First-principles data

compound & symmetry & functional & remark & bulk over shear modulus & longitudinal sound speed [km/s] & transverse sound speed [km/s] & mean sound speed [km/s] & Debye temperature [K] & minimum lattice thermal conductivity [W/(m K)] \\
\hline
BaZn2AlSi & Imm2 & r²SCAN & metallic, and in good metals electrons carry most of the heat & 1.37 & 4.82 & 2.93 & 3.24 & 348 & 0.77 \\
RhAu$_2$In$_2$Bi$_2$ & C2/m & r²SCAN & metallic, and in good metals electrons carry most of the heat & 3.61 & 3.16 & 1.42 & 1.60 & 166 & 0.40 \\